First-principles data

Crystal; Symmetry; Case; Method; Result
wurtzite-stannite MgCu₂SiS₄; -; +0.5% (001) biaxial strain; HSE06 hybrid DFT; maximum first-shell bond length around magnesium 2.483 Å
Ti₅Mg₂; C2/m; uniaxial strain ε = +2.25% along [010]; r2SCAN meta-GGA; "maximum first-shell bond length around magnesium 3.016 Å; avg. transverse strain εT -0.875 %"
Mg₂Zn₃O₅; Imm2; -1.5% (001) biaxial strain; r2SCAN meta-GGA; "maximum first-shell bond length around magnesium 1.960 Å; lattice strain perpendicular to the (001) planes 2.218 %"
Mg2Hf2SbAs; Cmcm; +0.5% biaxial strain in the (001) plane; r2SCAN meta-GGA; "maximum first-shell bond length around magnesium 3.267 Å; lattice strain perpendicular to the (001) planes -0.190 %"
MgTi2O4; Cmcm; -; r2SCAN meta-GGA; maximum first-shell bond length around magnesium 2.197 Å
Mg₂SiGeO₆; P1; uniaxial strain ε = -1.5% along [001]; r2SCAN meta-GGA; "maximum first-shell bond length around magnesium 2.283 Å; avg. transverse strain εT 0.880 %"
Mg6Zn3HgS2Te8; Cm; -1% biaxial strain in the (100) plane; HSE06 hybrid DFT; "maximum first-shell bond length around magnesium 2.786 Å; lattice strain perpendicular to the (100) planes 0.701 %"
Mg2TiO4; Imma; at 16 GPa; HSE06 hybrid DFT; "maximum first-shell bond length around magnesium 2.056 Å; relative volume change -8.327 %"
Mg₂Hf₂Pt₄SbAs₃; C2; -0.8% (001) biaxial strain; r2SCAN meta-GGA; "maximum first-shell bond length around magnesium 3.102 Å; lattice strain perpendicular to the (001) planes 0.774 %"
Mg2TiSiN4; Pmn21; +0.5% biaxial strain in the (001) plane; HSE06 hybrid DFT; "maximum first-shell bond length around magnesium 2.126 Å; lattice strain perpendicular to the (001) planes -0.511 %"
Mg₃HfTi₂Ag₆; Cmmm; uniaxial strain ε = +1% along [100]; r2SCAN meta-GGA; "maximum first-shell bond length around magnesium 3.104 Å; avg. transverse strain εT -0.356 %"
orthorhombic MgSiN2; Pna21; at 2 GPa; HSE06 hybrid DFT; "maximum first-shell bond length around magnesium 2.110 Å; relative volume change -1.026 %"
Mg₆RhPt₅; Cmmm; uniaxial strain ε = -3% along [010]; r2SCAN meta-GGA; "maximum first-shell bond length around magnesium 3.439 Å; avg. transverse strain εT 1.516 %"
Mg₃Nb₂O₈; C2/m; uniaxial strain ε = -2% along [100]; r2SCAN meta-GGA; "maximum first-shell bond length around magnesium 2.099 Å; avg. transverse strain εT 0.824 %"
MgHgZn₂Te₄; Amm2; -; HSE06 hybrid DFT; maximum first-shell bond length around magnesium 2.787 Å
MgSn₂O₃; C2/m; -2% (001) biaxial strain; HSE06+D3; "maximum first-shell bond length around magnesium 2.001 Å; lattice strain perpendicular to the (001) planes 0.259 %"
magnesium phosphide; C2/m; -1.6% (001) biaxial strain; HSE06 hybrid DFT; "maximum first-shell bond length around magnesium 3.039 Å; lattice strain perpendicular to the (001) planes 0.862 %"
Mg₃Al₂SiO₈; Cm; +0.5% (010) biaxial strain; r2SCAN meta-GGA; "maximum first-shell bond length around magnesium 2.047 Å; lattice strain perpendicular to the (010) planes -0.372 %"
Mg2Zn3S2Se3; Imm2; +2% biaxial strain in the (010) plane; HSE06 hybrid DFT; "maximum first-shell bond length around magnesium 2.584 Å; lattice strain perpendicular to the (010) planes -1.433 %"
MgCd₃Ga₅; Fmm2; -; r2SCAN meta-GGA; maximum first-shell bond length around magnesium 3.064 Å
MgCd₂Hg₂Te₅; Imm2; +4.5% (001) biaxial strain; HSE06 hybrid DFT; "maximum first-shell bond length around magnesium 2.828 Å; lattice strain perpendicular to the (001) planes -6.149 %"
Mg3ZnPb2S4Se2; P1; -0.75% biaxial strain in the (001) plane; HSE06 hybrid DFT; "maximum first-shell bond length around magnesium 2.639 Å; lattice strain perpendicular to the (001) planes 0.929 %"
PbMg2Se2Te; Immm; +0.75% uniaxial strain along [001]; HSE06 hybrid DFT; "maximum first-shell bond length around magnesium 3.055 Å; avg. transverse strain εT -0.185 %"
MgCuAgZn₆; Cm; +0.75% (010) biaxial strain; r2SCAN meta-GGA; "maximum first-shell bond length around magnesium 2.880 Å; lattice strain perpendicular to the (010) planes -0.756 %"
BaMg2Si2O7; C2/c; +3% biaxial strain in the (001) plane; r2SCAN meta-GGA; "maximum first-shell bond length around magnesium 2.298 Å; lattice strain perpendicular to the (001) planes -2.225 %"
Co6Mg3Al2Si; Immm; at 3 GPa; r2SCAN meta-GGA; "maximum first-shell bond length around magnesium 2.852 Å; relative volume change -1.769 %"
MgZnGa2Al2O8; Imm2; -; HSE06 hybrid DFT; maximum first-shell bond length around magnesium 1.969 Å
Mg₂CdI₆; C2/m; external pressure of 4 GPa; HSE06+D3; "maximum first-shell bond length around magnesium 2.852 Å; relative volume change -15.93 %"